DFT results

| Crystal | Symmetry | Case | Theory | Ionisation energy [eV] |
|---|---|---|---|---|
| (010)-oriented Ca5As4P4 surface | C2/m | thickness t = 18.1 Å | PBEsol | 3.7 |
| (010)-oriented BeZn3SeTe3 surface | Cm | thickness t = 4.1 Å | PBEsol | 5.8 |